- trigonal FrKNaAs [P$\bar{3}$m1, #164]: r2SCAN second-order elastic constant C$_{33}$ 5.83 GPa, second-order elastic constant C$_{44}$ 5.59 GPa, Poisson's ratio ν$_H$ in the Hill approximation 0.194, polycrystalline longitudinal elastic wave velocity v$_l$ 2.126 km/s, transverse acoustic velocity v$_T$ in polycrystalline form 1.309 km/s, Debye temperature Θ$_D$ from the average sound velocity 126.2 K
- Pt5InGe [P4/mmm]: LDA compression modulus 237 GPa
- triclinic C$_8$H$_8$OSe$_2$ [P$\bar{1}$, #2]: LDA hole eff. mass (directional harmonic avg.) 2.287 m₀
- CaAuBi [P63mc], +3% biaxial strain in the (0001) plane, other dimensions held: LDA density of states within about 0.2 eV of the Fermi energy 0.222 states/eV per atom
- tetragonal Ir$_2$Ni$_4$Sn$_2$C [P4/mmm, #123]: SCAN+rVV10 computed bandgap 0.0 eV
- tetragonal PaAsTe [P4/nmm, #129]: WC density of states within about 0.2 eV of the Fermi energy 1.418 states/eV per atom
- orthorhombic TaCo$_3$ [Pmmn, #59]: PBEsol computed bandgap 0.0 eV
- tetragonal magnesium acetylide (MgC$_2$) [P4$_2$/mnm, #136], -0.75% isotropic strain within the (110) plane: HSE06 strain perpendicular to the (110) plane 0.213 %
- LaAuGa2Al4 [P4/mmm]: HSE12s density of states within about 0.2 eV of the Fermi energy 0.203 states/eV per atom
- tetragonal HfFe$_2$Al [P4/mmm, #123], P4/mmm ordering, 67% unlike pairs: PBEsol density of states within about 0.4 eV of the Fermi energy 1.058 states/eV per atom, maximum local spin moment 0.391 Bohr magnetons, ΔE vs. Fm$\bar{3}$m order 45.20 meV atom⁻¹
- C6F6 [P21/c]: HSE06+D3(BJ) computed bandgap 4.7 eV; vs measured: C6F6 (fluorographene): optical gap 3.8 eV (298 K, sheets dispersed in acetone, band-to-band emission peak, photoluminescence)
- KTaO2 [P63/mmc]: r2SCAN0 computed lowest direct bandgap 3.046 eV
- trigonal CoNiCu [P3m1, #156], under an applied pressure of 4 GPa: PBEsol volume 10 A^3/atom
- orthorhombic Cu$_2$ZnGeTe$_4$ [Ama2, #40], uniaxial strain ε = +1.5% along [010]: PBEsol volume 27 A^3/atom
- cubic HfFe$_2$ [Fd$\bar{3}$m, #227], parallel (FM) spin order: HSE06 maximum local spin moment 2.729 Bohr magnetons
- rhombohedral Ce$_2$SeH$_4$ [R$\bar{3}$m, #166]: HSE06 total magnetic moment per atom 0.3 Bohr magnetons per atom
- orthorhombic PbSnS$_2$ [Amm2, #38], -1% isotropic strain within the (001) plane: HISS (remark: doubtful) hole eff. mass (directional harmonic avg.) 0.176 m₀
- cubic BaSrHgGe [F$\bar{4}$3m, #216], fixed BaSrHgSn cell: r2SCAN compression modulus 22 GPa
- orthorhombic Mg$_2$HgS$_2$Te [Imm2, #44]: PBEsol Debye temperature Θ$_D$ from the average sound velocity 203.9 K, hole eff. mass (directional harmonic avg.) 0.608 m₀
- monoclinic lithium triniobate (LiNb$_3$O$_8$) [P2$_1$/c, #14]: optB88-vdW (remark: doubtful) hole eff. mass (directional harmonic avg.) 2.268 m₀
- YFeC2 [P4/nmm]: PBEsol arithmetic mean of the Voigt and Reuss shear moduli 92.34 GPa, E$_{Hill}$ 239.5 GPa, second-order elastic constant C$_{11}$ 308.2 GPa, second-order elastic constant C$_{12}$ 153.9 GPa, second-order elastic constant C$_{13}$ 123.4 GPa, second-order elastic constant C$_{33}$ 350.0 GPa
- monoclinic Lu$_6$Se$_5$ [C2/m, #12], -0.8% isotropic strain within the (001) plane: r2SCAN lattice parameter along the a axis 6.751 Å, b lattice parameter 11.68 Å, lattice parameter c 6.838 Å, crystal density 9.456 g cm⁻³, average nearest-neighbor distance 2.776 Å, shortest Lu nearest-neighbour distance 2.770 Å
- monoclinic C$_5$H$_{13}$Cl$_3$N$_2$Mn [P2$_1$, #4]: SevenNet-0+D3(BJ) (machine-learned potential) compression modulus 15 GPa
- tetragonal LaYO$_2$Te [I4mm, #107]: BLYP computed bandgap 1.7 eV